DFT results

Calculations on AlCa2F8 (space group C2/m, No. 12) with r²SCAN+D3(BJ) yield an electronic density of states near the Fermi level (within about 0.4 eV) of 1.045 states/eV per atom.